Simulation summary

We ran LAK with a full core hole on r2SCAN geometries on an O atom (neighbours Ga at 1.86 Å (which has 4 O), Zn at 1.93 Å (4 O), In at 2.05 Å (5 O)) in InGaZnO4 (amorphous, low density, 5.53 g/cm³) (pristine, quenched model 3, 1 eV broadening, energies calibrated against the measured ZnO peak) (remark: such values missed their lab check; a learned potential made the glass) and found that its photon energy at which the O K-edge absorption cross section first reaches 0.25 Mb is 531.91 eV, its O K-edge XAS centroid (528–548 eV) is 538.60 eV, its location of the 1st of 2 maxima in the O K-edge absorption cross-section is 535.2 eV and its absorption peak position E_peak at the O K edge (peak 2 of 2) is 539.8 eV.